Calculations on the reaction Sn-O + CH3OH → Sn-OCH3 + H-O of one molecule with one Sn-O bond in a-SnO2 (for one representative 2.11 Å Sn–O bond, attacked Sn coordinated by 6 O, leaving O by 3 Sn, at 104° and 104° to the breaking bond) with PBE0-D3(BJ) on r2SCAN+rVV10 geometries (remark: a learned potential made the glass) yield a theoretical zone-centre energy gap of the cell prior to the molecule's arrival of 3.02 eV.
With ωB97M-V//ωB97X-D3(BJ), we obtain for gaseous Co(C2Me2)(CO)2(NO) (name: (2-butyne)dicarbonyl(nitrosyl)cobalt) (remark: spin-contaminated) an energy change on structural relaxation of the cation after vertical ionization of -0.70 eV and an energy change of the anion on relaxation from the neutral geometry of -0.73 eV.
Calculations on the reaction SiCH3* → CH3* + Si* on Si-terminated TaSi2(10-12) precovered with 11.8 Si per nm² (supercell area of 1.53 nm²) with rev-vdW-DF2 (remark: this method missed its lab check on clean surfaces' barriers; the surface itself rearranges; the barrier may be too high, as the path starts above the reactants' lowest state) yield a barrier height from the adsorbed reactant to the transition state of 1.81 eV and a reverse activation barrier from the separately adsorbed products of 2.20 eV.
With rev-vdW-DF2, we obtain for H3SiNMe2 adsorbed on the clean Ag(111) surface (associative (non-dissociative) adsorption at 0.87 nm⁻²) (remark: the same calculation in r2SCAN+rVV10 missed its lab check) an energy of adsorption, negative when adsorption is favorable of -0.62 eV.
Calculations on O at the Σ3 (112)[1-10] symmetric tilt grain boundary in fcc Al (interstitial, 2.56 solute atoms per nm²) with LAK + Landauer transport (remark: the same calculation in r2SCAN missed its lab check on pure metals' clean boundaries; may not be converged) yield a solute contribution to the specific grain boundary resistance of 0.145 fΩ m², a resistance-area product of 0.496 fΩ m², a mean electron reflectance of 40.8 % and a ballistic Landauer conductance per unit area of 0.8216 ×10¹⁵ S/m².
Calculations on an N atom (bonded to 2 H and C, and to Mo of the surface) of intact adsorbed MeNH2 on Mo(110) (clean surface) (adsorption density 0.89 nm⁻²) with PBEsol ΔSCF on r2SCAN+rVV10 geometries (remark: not checked against measurements) yield a core-level N 1s binding-energy shift (relative to N bonded to 2 H and C in gaseous MeNH2, after adding the adsorbate-free surface's work function) of -0.41 eV.
With TASK, we obtain for a Ga vacancy with added H near the interface of pseudomorphic Al0.25Ga0.75N on GaN(0001) (4.2 Å into the Al0.25Ga0.75N from interface 1, the Ga face, (0001), of GaN against Al0.25Ga0.75N) (remark: one site in one model; a metastable level in HSE06; the defect moves or rebonds away from this site; the same calculation in HSE06 missed its lab check) a (+4/+3) charge transition level above the VBM of GaN of 0.03 eV and a (+3/+2) charge transition level above the VBM of GaN of 0.82 eV.
With HISS + one-dimensional multiphonon theory with HSE06 coupling, we obtain for the Pt_Si-C_i complex in diamond cubic Si in Fd-3m (overall spin moment 0 μB when the defect charge is 0, 1 μB when it is -1, metastable arrangement when it is 0) (remark: the same atoms are lower as another defect; a lower electronic state was found; the carrier changes its orbital on the way; from an extrapolated curve; near or past the s-wave limit, so it only shows fast capture; such values missed their lab check badly, and real capture can be far faster) a direct multiphonon hole capture cross-section at 300 K, charge state -1 of 3.4e-14 cm².
With HISS, we obtain for V_O near the m-ZrO2(001)/a-SiO2 interface (1.8 Å into the monoclinic ZrO2 from interface 2, at a site bonded to 3 Zr, Fermi level at the VBM of monoclinic ZrO2, against O2 molecules) (remark: one site in one model; not converged with the cell's size; not checked against measurements) an E_form(q = +2) of -2.75 eV.
With DFT (r2SCAN), we obtain for an O atom (bonded to 2 In and 1 Ga; 2.23 Å from the defect) at an O vacancy (charge +2; the missing O was bonded to 3 In and 1 Ga; nearest metals In at 2.2 Å, In at 2.3 Å, Ga at 2.4 Å, In at 2.5 Å and In at 3.3 Å) in amorphous indium gallium zinc oxide with an atomic ratio of In:Ga:Zn = 2:1:1 (remark: such values missed their lab check; a learned potential made the glass) an oxygen-17 quadrupolar coupling C_Q of 5.63 MHz and a quadrupole asymmetry parameter η of 0.23.
Calculations on the Ti_In-O_i complex in bixbyite In2O3 in Ia-3 (charge -1, on the In site with 6 O at 2.13 to 2.23 Å, atom: In with 7 O at 2.14 to 2.32 Å, 2.2 Å from the defect) with r2SCAN ΔSCF (remark: such values missed their lab check, which had only other elements) yield an In 3d XPS chemical shift vs. the equivalent site in the defect-free crystal of -0.50 eV, a ΔEB(In 3d) relative to the perfect-crystal In site average of -0.48 eV, an initial-state contribution to the In 3d core-level shift relative to the same site in the perfect crystal of -0.49 eV and a final-state relaxation contribution to the In 3d BE shift from the perfect-lattice value at the same site of -0.01 eV.
Calculations on an ordered monolayer of the carboxylic acid C7H5F9O2 (R-COOH → RCOO* + H*, R = 1H,1H,2H,2H-perfluorohexyl, H* on a surface anion) on bare monoclinic ZrO2(-111) (2.25 molecules per nm², 1 per cell) with rev-vdW-DF2 (remark: this kind of calculation missed its lab check; such tilts were far too large) yield a chain tilt with respect to the substrate normal of 62 °.
Calculations on the band of the O-H stretch of OH bonded to three La (3 modes per cell) at the reacting site after the step O-H* + MoO2Cl2 → O-MoO2Cl* + HCl on hydroxylated hexagonal La2O3(0001), with 10.0 OH per nm² (1.2 nm² cell) with r2SCAN+rVV10 (remark: one of several forms of this termination; the product may have lower forms) yield a mean bond length ⟨r⟩ of the stretching bonds of 0.963 Å and a bond-parallel Cartesian force constant k∥ between the two bonded atoms of 49.6 eV/Å².
With r2SCAN+rVV10, we obtain for cation-codoped polar orthorhombic ZrO2 containing Zn (3.12% of cation sites) and W (3.12% of cation sites) (no applied stress, one quasirandom Zr30ZnWO64 supercell, single-domain homogeneous reversal, Pbcm-mediated, O crossing from one side of the cation planes to the other) (remark: not checked against measurements) an activation barrier for ferroelectric switching of 126.2 meV per formula unit, a ΔE(reversed − initial), same dopant site occupancy of -1.1 meV per formula unit and a half the switched polarization along c of 67.9 μC cm⁻².
Calculations on the etch step NF3(g) → 2 F (each on 1 Al) + NF (on 2 Al and 2 O), with the surface's Al-O formed, and Al-O parted (NF3 breaking its N-F bond) on Al2O3 (amorphous, clean surface) (cell area 1.11 nm²) with r2SCAN+rVV10 (remark: one patch of a glass that a learned potential made) yield a slab HOMO energy vs. vacuum before the reaction step of -7.20 eV, an E_LUMO − E_vac of the slab before reaction of -2.90 eV and a change in outward dipole moment per cell from the initial surface to the transition state of 0.43 e Å.
Calculations on silver diffusion via vacancies in ScAl in Pm-3m (Al-site substitutional–vacancy pair, vacancy also on the Al site) with optB86b-vdW on r2SCAN geometries (remark: not checked against measurements) yield a solute–vacancy binding energy (positive = attractive) of -0.02 eV.
With HSE06 on r2SCAN geometries, we obtain for a Zn atom (bonded to 4 O; 3.85 Å from the defect) at an O vacancy holding two H (charge +2; as one H on metal and a hydroxyl; the missing O was bonded to 2 Ga and 1 Zn; nearest metals Ga at 1.9 Å, Ga at 1.9 Å, Ga at 3.5 Å, Zn at 3.8 Å and Ga at 3.8 Å) in amorphous gallium-zinc oxide (1:1 Ga:Zn) (remark: such values missed their lab check; a learned potential made the glass; includes a lasting rearrangement of the glass) a ⁶⁷Zn quadrupolar coupling constant C_Q of 25.6 MHz.
With LAK on r2SCAN geometries, we obtain for an O atom (bonded to 1 In and 2 Zn; 3.87 Å from the defect) at an O vacancy holding one H (charge +1; as H on metal; the missing O was bonded to 3 In; nearest metals In at 2.1 Å, In at 2.2 Å, In at 2.6 Å, Ga at 2.7 Å and Ga at 3.2 Å) in amorphous In-Ga-Zn oxide (In:Ga:Zn = 2:1:3) (remark: such values missed their lab check; a learned potential made the glass) an oxygen-17 quadrupolar coupling C_Q of 3.51 MHz.
Calculations on an O atom (bonded to C and In; accepting 2 H bonds from O) of intact adsorbed InMe2(OiPr) on α-cristobalite SiO2(101) surface with 4.9 single silanol groups per nm² (adsorption density 0.61 nm⁻²) with PBEsol ΔSCF on r2SCAN+rVV10 geometries (remark: its lab check passed, but had no case like this; at best metastable, as a reacted form is lower) yield an O 1s BE (vs. E_vac of the adsorbate-free surface, one-point calibration to experiment) of 536.73 eV and a ΔEB(O 1s) relative to the substrate line of -1.21 eV.
With DFT (r2SCAN), we obtain for polar orthorhombic (Pca21) Hf0.5Zr0.5O2 with Y on 3.12% of the cation sites and P on 3.12% of the cation sites (stress-free, one quasi-random Hf15Zr15YPO64 cell, single domain, axis 1 the long one and 3 along the polarization as counted from fluorite) (remark: not checked against measurements) a piezoelectric coefficient e33 of -1.22 C/m², a piezoelectric coefficient e31 of -1.92 C/m², a piezoelectric coefficient e32 of -1.60 C/m², a piezoelectric coefficient e15 of -0.24 C/m² and a piezoelectric coefficient e24 of 0.65 C/m².
Calculations on Si in place of Mo at the coincidence heterointerface of tetragonal MoSi2(110) and O-terminated trigonal α-quartz SiO2(0001) (Mo-site antisite (1.3 Å from the interface plane, one per 1.59 nm²), 9:7 commensurate cells, misorientation 19°, SiO2 strains 4.4% and 4%) with DFT (r2SCAN) (remark: not checked against measurements; an idealized interface, with no sites tried inside the SiO2; the partner has distorted) yield an E_seg vs. substitutional solute in bulk MoSi2 (E_seg < 0: segregation favored) of -6.26 eV.
Calculations on Si substituting for Al at the coincidence interface of Al-terminated θ-CuAl2(001) with N-terminated WC-type TaN(0001) (one solute atom per 1.08 nm², matched at 3:15 surface cells, rotated by 15°, TaN strained by 0.1% and -3.7%) with DFT-PBEsol (remark: not checked against measurements; an idealized interface, with no sites tried inside the TaN) yield an energy change on moving the solute from a substitutional site in bulk CuAl2 to the most stable segregation site of -0.31 eV.
With r2SCAN+rVV10, we obtain for atomic N adsorbed on AlN(0001), with three F for every four top Al atoms (1.00/nm² coverage) (remark: not checked against measurements; the slab has an unscreened polarization field; a bond of the surface opens) an energy of adsorption, negative when adsorption is favorable of -2.51 eV and an adsorption energy relative to ½ N2 of 2.29 eV.
With DFT-PBEsol, we obtain for migration of the Pd_Ti–V_Ti pair in alpha-Ti in P6_3/mmc (path: the lowest for long-range travel within one plane) (remark: a rival form or path lies close; this method missed its lab check) an activation energy for migration under hydrostatic strain, volume change -1.5% of 0.778 eV, an activation energy for migration under hydrostatic strain, volume change +1.5% of 0.752 eV, a migration barrier Em (ε_biaxial = -2%, (001) plane) of 0.777 eV, a migration barrier Em (ε_biaxial = +2%, (001) plane) of 0.715 eV, an activation energy for migration in the most favorable orientation, uniaxially stressed along [100] to -1% strain of 0.738 eV and an activation energy for migration in the most favorable orientation, uniaxially stressed along [100] to +1% strain of 0.769 eV.
With DFT (r2SCAN), we obtain for Ni substituting for Ru at the Σ9 (221)[1-10] symmetric tilt grain boundary in CsCl-type RuAl (1.25 solute atoms per nm²) (remark: the solute's site lies off the boundary plane) a minimum Ni-Al internuclear distance of 2.30 Å, a minimum Ni-Ru internuclear distance of 2.87 Å, a Ni solute Bader net charge of -1.31 e and an extra boundary-normal displacement of the grains compared with the clean boundary (positive = expansion) of -0.02 Å.
With DFT (r2SCAN), we obtain for a Ga atom (bonded to 5 O; 3.61 Å from the defect) at interstitial H (charge -1; as a hydroxyl; nearest metals Ga at 2.5 Å, Zn at 2.5 Å, Ga at 2.6 Å, Ga at 2.7 Å and Ga at 2.9 Å) in amorphous gallium-zinc oxide (5:1 Ga:Zn) (remark: such values missed their lab check; a learned potential made the glass; metals trap two of the electrons) a C_Q (e²qQ/h) of ⁷¹Ga of 17.7 MHz and a quadrupole asymmetry parameter η of 0.70.
With DFT (r2SCAN), we obtain for oxygen vacancy with 2 incorporated fluorine atoms near the interface of amorphous HfO2 on amorphous SiO2 (0.8 Å from interface 1 on the amorphous SiO2 side) (remark: one site in one model; not checked against measurements) an energy change on passivation, atoms exchanged with F2 molecules, Fermi level at midgap of amorphous HfO2 (negative if exothermic) of -7.78 eV and a ΔE for passivation by 2 HF with H2 released, negative if exothermic, EF at mid-gap of a-HfO2 of -2.14 eV.
With ωB97M-V/SMD//B3LYP-D4 with no outer waters, we obtain for aqueous [Cu(H2PO4)3(H2O)2]⁻ (square pyramidal, doublet, ligand bound by 3 phosphoryl O, protonated at phosphoryl O ×6; ligand, in any protonation state: phosphate) a minimum Cu–O(phosphoryl) Wiberg bond order of 0.07, a maximal Wiberg bond index from Cu to a ligand phosphoryl O atom of 0.22, a lowest Wiberg index between copper and an aqua ligand of 0.16 and a greatest Cu–Ow Wiberg index among the water ligands of 0.19.
With DFT (r2SCAN), we obtain for P_i in 3C-GaP (charge -1, C2 symmetry, local vibrational mode: the 2nd highest of 4 found about its light atoms) a harmonic frequency of 446 cm^-1 and a harmonic vibrational frequency (64-site supercell, single k-point) of 443 cm^-1.
Calculations on the Ca_Ga-Si_Ga complex in wurtzite GaN in P6_3mc (charge +1, spin 1/2, about C1 symmetry, nucleus: N with 3 Ga at 1.96 to 1.98 Å and 1 Ca at 2.26 Å, with the most spin) with PBEsol on HSE06 geometries yield a ¹⁴N Fermi contact hyperfine constant of 13.3 MHz, a dipolar hyperfine coupling T of ¹⁴N (A∥ = A_iso + 2T) of 18.9 MHz, an e²Qq/h (¹⁴N) of 0.60 MHz and a Voronoi spin population of the atom of 0.409 electrons.
Calculations on a free-standing (-111) film of 6 cation layers cut from monoclinic (P21/c) ZrO2 (with 2 H2O taken up on each face, doped with 1 Ge for Zr per 44 Å² cell, dopants in the outermost cation layer) with LDA on r2SCAN+rVV10 geometries (remark: not checked against measurements; sensitive to the arrangement of H) yield a ΔE_vac(doped) − ΔE_vac(undoped) with ΔE_vac taken as dopant-side face minus far face of -0.47 eV.
Calculations on Au_i in ordered Ga0.75Al0.25P in P-43m (alloy with an ordered atomic arrangement) with r2SCAN with HSE06 band edges (remark: a lower state may be missing) yield a zero-phonon energy for hole capture at a centre of charge -1 of 1.52 eV, a dFC (hole capture, initial charge state -1) of 0.31 eV, an average phonon energy for hole capture in charge state -1 of 29 meV, a Huang–Rhys factor (lower bound) for hole capture in the -1 charge state of 10.8, a crossing-point barrier for nonradiative multiphonon hole capture by the center in charge state -1 of 1.19 eV and an emission linewidth at 300 K for hole capture by the -1 charge state of 0.31 eV.